Calculated properties

Q: What does r2SCAN give for a Va_Se-P_Se pair in 2H-tungsten diselenide (P6_3/mmc) (2H phase, at the experimental lattice parameters, q = -1)?
A: The Bader charge on a single Se atom at 5.5 Å from the defect centre is -0.57 e.